DFT results

According to r2SCAN+rVV10, zinc-blende BeTe (111)B deposited on InSe (0001) (P-6m2) has a work of separation W_sep of 0.43 J/m2, a shortest film–substrate distance of 2.28 Å and a potential step due to the interface dipole of 1.04 eV.
At the r2SCAN+rVV10 level, hexagonal LaGa2 (10-11) deposited on rhombohedral NaHF2 (01-12) (remark: this method failed a lab check: work of separation) shows a work of separation W_sep of 0.47 J/m2.